Q: What does r2SCAN shifted to the HSE06 gap + spin-orbit coupling give for AsBiCs4K2 in P-6m2?
A: The computed onset–gap separation (E_onset − E_gap) is 0.35 eV, the lowest photon energy with direct absorption coefficient α_dir ≥ 10 μm⁻¹ is 1.39 eV, the direct optical absorption coefficient α at λ = 589 nm is 22 per μm and the ideal solar cell efficiency for a 0.5 μm thick absorber with direct absorption only is 6.2 %.

Task: estimate the r2SCAN+rVV10 shifted to the HSE06 gap result for HgZn3Te4 in Pmn21.
Answer: computed onset–gap separation (E_onset − E_gap) 0.08 eV, lowest photon energy with direct absorption coefficient α_dir ≥ 10 μm⁻¹ 2.78 eV, direct optical absorption coefficient α at λ = 589 nm 3.9 per μm and ideal solar cell efficiency for a 0.5 μm thick absorber with direct absorption only 26.8 %

Task: estimate the r2SCAN+rVV10 shifted to the HSE06 gap result for C6H15Cu6NS5 in P-1.
Answer: computed onset–gap separation (E_onset − E_gap) 0.13 eV, lowest photon energy with direct absorption coefficient α_dir ≥ 10 μm⁻¹ 3.22 eV, direct optical absorption coefficient α at λ = 589 nm 0.00 per μm and ideal solar cell efficiency for a 0.5 μm thick absorber with direct absorption only 9.3 %

Task: estimate the r2SCAN+rVV10 shifted to the HSE06 gap result for FrSbTl in C2/m.
Answer: computed onset–gap separation (E_onset − E_gap) 0.19 eV, lowest photon energy with direct absorption coefficient α_dir ≥ 10 μm⁻¹ 0.89 eV, direct optical absorption coefficient α at λ = 589 nm 15 per μm and ideal solar cell efficiency for a 0.5 μm thick absorber with direct absorption only 15.5 %

Q: What does r2SCAN+rVV10 shifted to the HSE06 gap give for MgPu2Rb2S6 in C2/m?
A: The computed onset–gap separation (E_onset − E_gap) is 0.19 eV, the lowest photon energy with direct absorption coefficient α_dir ≥ 10 μm⁻¹ is 2.07 eV and the ideal solar cell efficiency for a 0.5 μm thick absorber with direct absorption only is 21.4 %.

Task: estimate the r2SCAN+rVV10 shifted to the HSE06 gap result for BaBiIn in P3m1.
Answer: computed onset–gap separation (E_onset − E_gap) 0.06 eV, lowest photon energy with direct absorption coefficient α_dir ≥ 10 μm⁻¹ 0.75 eV, direct optical absorption coefficient α at λ = 589 nm 44 per μm and ideal solar cell efficiency for a 0.5 μm thick absorber with direct absorption only 20.1 %

Task: estimate the r2SCAN+rVV10 shifted to the HSE06 gap result for CmS2Br2 in C2/m.
Answer: computed onset–gap separation (E_onset − E_gap) 0.02 eV, lowest photon energy with direct absorption coefficient α_dir ≥ 10 μm⁻¹ 3.30 eV, direct optical absorption coefficient α at λ = 589 nm 0.00 per μm and ideal solar cell efficiency for a 0.5 μm thick absorber with direct absorption only 9.9 %

Q: What does r2SCAN+U shifted to the HSE06 gap give for Mg2MoNbO6 in R3?
A: The computed onset–gap separation (E_onset − E_gap) is 0.04 eV, the lowest photon energy with direct absorption coefficient α_dir ≥ 10 μm⁻¹ is 2.64 eV, the direct optical absorption coefficient α at λ = 589 nm is 0.00 per μm and the ideal solar cell efficiency for a 0.5 μm thick absorber with direct absorption only is 10.5 %.

Q: What does r2SCAN shifted to the HSE06 gap give for LiO4PdRh in Imma?
A: The computed onset–gap separation (E_onset − E_gap) is 0.20 eV, the lowest photon energy with direct absorption coefficient α_dir ≥ 10 μm⁻¹ is 2.15 eV, the direct optical absorption coefficient α at λ = 589 nm is 6.0 per μm and the ideal solar cell efficiency for a 0.5 μm thick absorber with direct absorption only is 23.8 %.

Task: estimate the r2SCAN+U shifted to the HSE06 gap result for CaMnO4Sr in I4mm.
Answer: computed onset–gap separation (E_onset − E_gap) 0.22 eV, lowest photon energy with direct absorption coefficient α_dir ≥ 10 μm⁻¹ 3.40 eV, direct optical absorption coefficient α at λ = 589 nm 0.00 per μm and ideal solar cell efficiency for a 0.5 μm thick absorber with direct absorption only 8.5 %

Q: What does r2SCAN shifted to the HSE06 gap give for Ac3MoN5 in I4/mcm?
A: The computed onset–gap separation (E_onset − E_gap) is 0.73 eV, the lowest photon energy with direct absorption coefficient α_dir ≥ 10 μm⁻¹ is 3.07 eV, the direct optical absorption coefficient α at λ = 589 nm is 0.40 per μm and the ideal solar cell efficiency for a 0.5 μm thick absorber with direct absorption only is 13.4 %.

Q: What does r2SCAN+rVV10 shifted to the HSE06 gap give for FeMnTe2 in P-4m2?
A: The computed onset–gap separation (E_onset − E_gap) is 0.42 eV and the lowest photon energy with direct absorption coefficient α_dir ≥ 10 μm⁻¹ is 2.04 eV.